| Formula | Space group | Functional | Remark | Result |
|---|---|---|---|---|
| AuSn4(010) on a sodium bromide (100) substrate | - | r2SCAN+rVV10 | - | closest atomic contact across the interface 3.20 Å; potential step due to the interface dipole 0.325 eV |
| P63/mmc Cd(0001) on Cmcm Ta3N5(001) | - | r2SCAN+rVV10 | - | closest atomic contact across the interface 2.39 Å; potential step due to the interface dipole 0.262 eV |
| bismuth oxybromide (001) on an antimony trisulfide (100) substrate | - | r2SCAN+rVV10 | - | ideal work of separation 0.216 J/m2; closest atomic contact across the interface 3.48 Å; potential step due to the interface dipole -0.0842 eV |
| NaInSe2(11-20) on a RbTmS2(10-14) substrate, lattice match 2 | - | r2SCAN+rVV10 | - | ideal work of separation 0.495 J/m2; closest atomic contact across the interface 2.67 Å; potential step due to the interface dipole 0.562 eV |
| Ti2PdTe4 | #12 | r2SCAN meta-GGA | - | formation energy from the elements -0.72 eV per atom |
| thulium(10-10) on a potassium fluoride (100) substrate | - | r2SCAN+rVV10 | - | closest atomic contact across the interface 2.21 Å; potential step due to the interface dipole 3.99 eV |
| cubic tantalum nitride (100) on a copper(111) substrate, lattice match 2 | - | r2SCAN+rVV10 | - | ideal work of separation 2.27 J/m2; closest atomic contact across the interface 2.18 Å; CPD -1.83 eV |
| cubic cadmium sulfide (110) on a Ba2BiSbO6(11-20) substrate | - | r2SCAN+rVV10 | - | ideal work of separation 0.640 J/m2; closest atomic contact across the interface 2.27 Å; potential step due to the interface dipole 1.09 eV |
| P21/m MoTe2(001) on P63mc AlN(0001)A | - | r2SCAN+rVV10 | - | closest atomic contact across the interface 2.04 Å; potential step due to the interface dipole 0.110 eV |
| P42/mnm IrO2(100) on Pnma CaZrO3(100) | - | r2SCAN+rVV10 with HSE06 band edges | this method failed a lab check: a barrier's change between two metals on one substrate | φBn 2.28 eV; φBp 3.35 eV |
| ditungsten carbide (101)/boron arsenide (111)B, lattice match 2 | - | r2SCAN+rVV10 with HSE06 band edges | this method failed a lab check: a barrier's change between two metals on one substrate | φBn 1.29 eV; φBp 0.463 eV |
| indium(110) on a cubic gallium nitride (110) substrate | - | r2SCAN+rVV10 | this method failed a lab check: work of separation | ideal work of separation 1.32 J/m2 |
| zirconium silicate (100)–ruthenium(0001) interface | - | r2SCAN+rVV10 with HSE06 band edges | - | φBn 2.31 eV |
| NiTaB | #62 | r2SCAN meta-GGA | - | calculated density 12.79 g/cm³; E_compound − E_competing phases -29 meV atom⁻¹; cohesive energy of the solid 6.94 eV per atom; density of states at the Fermi level 0.08 per eV per atom |
| hexagonal cadmium sulfide (10-10) on a trigonal lanthanum oxide (01-11) substrate | - | r2SCAN+rVV10 | - | ideal work of separation 0.733 J/m2; closest atomic contact across the interface 2.18 Å; potential step due to the interface dipole 1.56 eV |
| lutetium monosulfide (100) on an AlInN2(010) [wurtzite (10-10)] substrate | - | r2SCAN+rVV10 | - | closest atomic contact across the interface 2.14 Å; potential step due to the interface dipole -1.53 eV |
| magnesium aluminate (100) grown on silicon(100), lattice match 2 | - | r2SCAN+rVV10 with HSE06 band edges | - | valence band lineup (MgAl2O4 measured from Si) -4.32 eV; conduction band lineup (MgAl2O4 measured from Si) 1.84 eV |
| rubidium chloride (100) on a strontium selenide (100) substrate | - | r2SCAN+rVV10 | - | ideal work of separation 0.578 J/m2; closest atomic contact across the interface 3.11 Å; potential step due to the interface dipole -1.41 eV |
| germanium(111) grown on magnesium stannide (111) | - | r2SCAN+rVV10 with HSE06 band edges | - | valence band lineup (Ge measured from Mg2Sn) -0.0956 eV; conduction band lineup (Ge measured from Mg2Sn) 0.534 eV |
| ErOs | Pm-3m | GGA-PBEsol | 4f moments left out | net spin moment 0.00 μB per atom |
| hexagonal molybdenum ditelluride (0001) grown on neodymium diselenide (100) | - | r2SCAN+rVV10 with HSE06 band edges | 4f levels left out | valence band lineup (MoTe2 measured from NdSe2) 0.269 eV; conduction band lineup (MoTe2 measured from NdSe2) 1.03 eV |
| Fm-3m Pt(111) on P2/c ZnWO4(010) | - | r2SCAN+rVV10 | this method failed a lab check: work of separation | ideal work of separation 0.844 J/m2 |
| hafnium disulfide/MoTeSe heterobilayer | - | HSE06 with r2SCAN's spin-orbit shift | - | computed bandgap of MoTeSe 1.59 eV; computed bandgap of HfS2 2.01 eV |
| hexagonal molybdenum ditelluride (0001) on a zinc metavanadate (10-1) substrate, lattice match 2 | - | r2SCAN+rVV10 | - | ideal work of separation 0.360 J/m2; closest atomic contact across the interface 3.22 Å; potential step due to the interface dipole -0.569 eV |
| Ir6TaEr(201) slab | #123 | r2SCAN meta-GGA | - | WF 4.62 eV |
| Ti2InN(0001)/beryllium telluride (110) | - | r2SCAN+rVV10 with HSE06 band edges | this method failed a lab check: a barrier's change between two metals on one substrate | φBn 0.952 eV; φBp 1.43 eV |
| zinc silicon nitride (010) grown on calcium fluoride (110) | - | r2SCAN+rVV10 with HSE06 band edges | - | valence band lineup (ZnSiN2 measured from CaF2) 4.34 eV; conduction band lineup (ZnSiN2 measured from CaF2) -0.271 eV |
| FeMnV2 | #225 | r2SCAN meta-GGA | - | formation energy from the elements -0.15 eV per atom |
| cubic cadmium selenide (110) grown on zinc orthostannate (010) [spinel (110)] | - | r2SCAN+rVV10 with HSE06 band edges | - | valence band lineup (CdSe measured from Zn2SnO4) 1.18 eV; conduction band lineup (CdSe measured from Zn2SnO4) -0.242 eV |
| lanthanum scandate (100)–iron(110) interface | - | r2SCAN+rVV10 | - | interlayer distance at the interface 1.60 Å |
| Mo(110) on BeO(10−10) (wurtzite structure) | - | r2SCAN+rVV10 | this method failed a lab check: a work of adhesion's change between two substrates | ideal work of separation 1.13 J/m2; work of adhesion (limited to the metal's work of cohesion) 1.13 J/m2; wetting angle 132 ° |
| barium oxide (100) on a strontium titanate (100) substrate, lattice match 2 | - | r2SCAN+rVV10 | - | ideal work of separation 1.08 J/m2; closest atomic contact across the interface 1.85 Å; potential step due to the interface dipole -2.65 eV |